We ran DFT (PBEsol) on Mn₅FeSn₂ (space group Amm2, orthorhombic) and found that its mean atomic volume is 13.2 Å³/atom.

We ran DFT (PBE) on ScAlN₂ (space group Cm, monoclinic) (at the lattice parameters of GaAlN₂) (remark: doubtful) and found that its conduction-band effective mass is 1.59 m_e.

We ran DFT (PBE) on BeY₃PS₄ (space group P4̄3m, cubic) (biaxially strained by -4.5% in the (001) plane) and found that its theoretical bandgap is 1.27 eV.

We ran PBE+D3(BJ) on TaWS3Te (space group P3m1) and found that its N(E) within ~0.2 eV of EF is 0.425 states/eV per atom.

We ran DFT (PBE) on Cu3Au-type PtNi₃ (4 GPa) and found that its net spin moment is 0.61 Bohr magnetons per atom. In the lab, PtNi3 (Cu3Au type (L1_2), ordered, Pm-3m) at ambient pressure shows a saturation moment per atom of 0.38 μB (annealed, ordered; extrapolated to 0 K).

We ran PET-MAD-S 1.6 (machine-learned potential) on PbZrO₃ (space group Amm2, orthorhombic) (biaxially strained by +1.5% in the (100) plane) and found that its wavenumber of the lowest-lying optical phonon at the Brillouin zone centre (negative if imaginary) is -62.23 cm⁻¹.

When Hf5ZrCN5 (space group Cm) (-2.4% uniaxial strain along [001]) is calculated with r2SCAN meta-GGA, the distance from Hf to its farthest first-shell neighbor is 2.318 Å and the avg. transverse strain εT is 0.616 %.

We ran GFN1-xTB (tight binding) on Sn2Si3CGe4 (space group Imm2) (remark: without LO-TO splitting) and found that its highest-frequency Γ mode without LO–TO splitting is 461 cm⁻¹.

When FeAu2Cu (space group C2/m) (at 3 GPa) is calculated with DFT (PBEsol), the cell length a is 8.722 Å, the b is 2.758 Å, the cell length c is 4.901 Å, the density is 14.67 g cm⁻³, the ⟨dNN⟩ is 2.677 Å and the average Fe-site bond length (12 nearest neighbors) is 2.740 Å.

When Ba₂TiVS₆ (space group P3̄m1, trigonal) (biaxially strained by +1% in the (0001) plane) is calculated with SevenNet-0 (machine-learned potential), the strain energy Es is 1.124 meV/atom and the mean biaxial stress (tension positive) is 0.757 GPa.

We ran DFT (PBEsol) on InGa₂PBi₂ (space group I4̄m2, tetragonal) (biaxially strained by -1.5% in the (001) plane) and found that its cell length a is 4.256 Å, its cell length c is 19.11 Å, its density is 6.747 g cm⁻³, its ⟨dNN⟩ is 2.604 Å, its shortest P nearest-neighbour distance is 2.465 Å and its distance from P to its farthest first-shell neighbor is 2.465 Å.

We ran MACE-MPA-0 (machine-learned potential) on BaAl₂HfO₆ (space group R32, rhombohedral) (6 GPa) and found that its mean atomic volume is 10.9 Å³/atom.

When SmCo₂Al₃ (space group P6/mmm, hexagonal) (biaxially strained by +1.5% in the (0001) plane) is calculated with DFT (PBEsol), the net spin moment is 1.03 Bohr magnetons per atom.

We ran WC on CrGa4 (space group Immm) (remark: not the ground state) and found that its net spin moment is 0.64 Bohr magnetons per atom.

When W₃Ag (space group P2/m, monoclinic) (biaxially strained by +2% in the (010) plane) is calculated with EAM (force field), the mean atomic volume is 17.0 Å³/atom.

When a sheet of SnS (-1.5% biaxial strain in its plane) is calculated with r2SCAN meta-GGA (remark: doubtful: it relaxed to a cell whose proportions differ from the given one's by over 8%), the EA is 3.12 eV.

When ZrSiS₄ (space group Cmmm, orthorhombic) is calculated with DFT (PBE), the formation enthalpy is -0.86 eV atom⁻¹.

We ran MACE-MPA-0 (machine-learned potential) on Pb₂CoN₂ (space group I4/mmm, tetragonal) (remark: not the ground state) and found that its formation enthalpy is 0.59 eV atom⁻¹.

When GaAlSb₂ (space group P4̄m2, tetragonal) is calculated with optB88-vdW, the theoretical bandgap is 0.30 eV.

When Ta2Nb2ZrWN6 (space group P-6) is calculated with PET-OMat-S (machine-learned potential), the formation enthalpy is -1.06 eV atom⁻¹.

We ran PET-OMAD-S+D3(BJ) (machine-learned potential) on GaNbS₄ (space group P2/m, monoclinic) (-1.5% biaxial strain parallel to (100), zero out-of-plane strain) and found that its strain energy Es is 4.296 meV/atom and its mean biaxial stress (tension positive) is -2.630 GPa.

We ran rev-vdW-DF2 on 1T-GeSe2 (space group P-3m1) (on the lattice of SnSe2) and found that its wavenumber of the lowest-lying optical phonon at the Brillouin zone centre (negative if imaginary) is 101.7 cm⁻¹.

When CaMoSe2Cl (space group I-4m2) is calculated with DFT (PBE) (remark: doubtful: it includes the strain energy of another functional's geometry), the formation enthalpy is -0.88 eV atom⁻¹.

When MgZnHf₂O₆ (space group R3, rhombohedral) is calculated with MACE-MPA-0+D3(BJ) (machine-learned potential), the bulk modulus K is 155 GPa.

We ran r2SCAN meta-GGA on anti-K2NiF4-type Ba₄Sb₂O (+3% [110] uniaxial strain, lateral dimensions fixed) and found that its strain energy Es is 6.511 meV/atom and its uniaxial stress (tension positive) is 1.972 GPa.

When Co₂NiCu₂ (space group Immm, orthorhombic) is calculated with TPSS (remark: doubtful: it includes the strain energy of another functional's geometry), the formation enthalpy is 0.10 eV atom⁻¹.

We ran r2SCAN meta-GGA on L12 NiAu₃ (space group Pm3̄m, cubic) and found that its wavenumber of the lowest-lying optical phonon at the Brillouin zone centre (negative if imaginary) is 83.86 cm⁻¹.

When LaYFe2O6 (space group R32) is calculated with DFT (PBE), the net spin moment is 0.62 Bohr magnetons per atom.

We ran EAM (force field) on Co₉Ag₂Cu (space group Pm, monoclinic) and found that its mean atomic volume is 12.3 Å³/atom.

When BiSbTe (space group P3m1) is calculated with PET-MAD-S 1.6 (machine-learned potential), the mean atomic volume is 34.5 Å³/atom.

We ran HSE06@PBE on LiNbO₂S (space group Cc, monoclinic) (+2.25% biaxial strain parallel to (001), zero out-of-plane strain) and found that its theoretical bandgap is 1.85 eV.

We ran SCAN on Pd₂GeIn (space group C222, orthorhombic) (10 GPa) and found that its N(E) within ~0.2 eV of EF is 0.442 states/eV per atom and its average band velocity magnitude at EF is 6.262 10⁵ m/s.